{"formula": "NiPtCl6", "sg": "R3", "xc": "r2SCAN+rVV10", "remark": "the magnetic order is undecided", "net magnetization [μB per atom]": 0.2}
{"formula": "NaN3", "sg": "P3121", "experimental value": "NaN3 (R-3m): formation enthalpy 21.25 kJ/mol (298 K)", "xc": "PBE0", "ΔEf [eV/atom]": 0.0}
{"formula": "LuBiO2Cl2", "sg": "R3m", "xc": "r2SCAN+rVV10", "ΔEf [eV/atom]": -2.4}
{"formula": "Ca6NiHg3", "sg": "Immm", "xc": "DFT (r2SCAN)", "net magnetization [μB per atom]": 0.0}
{"formula": "(H3O)KSO4", "sg": "Pna21", "xc": "r2SCAN+rVV10", "net magnetization [μB per atom]": 0.0}
{"formula": "Sr2CrRuO6", "sg": "R-3", "case": "transition: Curie", "xc": "PBE force theorem, mean field", "MFA Curie temperature from force-theorem Jij [K]": 819}
{"formula": "delafossite AgScO2", "sg": "R-3m", "xc": "r2SCANh", "atomic volume [Å³ per atom]": 14}
{"formula": "Ti2VRu2PdSb3", "sg": "Imm2", "case": "no spin", "xc": "DFT (r2SCAN)", "atomic volume [Å³ per atom]": 19}
{"formula": "CuNi4O5", "sg": "Cmcm", "xc": "r2SCAN+rVV10", "theoretical lowest direct bandgap [eV]": 1.02}
{"formula": "alpha-NaMnO2", "sg": "C2/m", "xc": "hybrid DFT (HSE06)", "net magnetization [μB per atom]": 0.0}
{"formula": "BaHfTe3", "sg": "P63/mmc", "xc": "HSEsol", "atomic volume [Å³ per atom]": 34}
{"formula": "KAgO", "sg": "I4/mmm", "xc": "hybrid DFT (HSE06)", "theoretical E_gap [eV]": 2.9}
{"formula": "Fe2GaMoO6", "sg": "R3", "xc": "hybrid DFT (HSE06)", "ΔEf [eV/atom]": -1.8}
{"formula": "GdCr3Si2", "sg": "P6/mmm", "xc": "DFT (r2SCAN)", "largest local moment [μ_B]": 7.17, "saturation magnetization [T]": 0.00, "Fermi-level spin polarization magnitude [%]": 0.0, "energy by which FM order is favored over the best competing order [meV per magnetic atom]": -198.1}
{"formula": "BeWO4", "sg": "F-43m", "xc": "hybrid DFT (HSE06)", "theoretical E_gap [eV]": 6.4}
{"formula": "Cs2PdF5", "sg": "P4/mmm", "xc": "hybrid DFT (HSE06)", "theoretical lowest direct bandgap [eV]": 3.01, "density [g/cm3]": 4.23}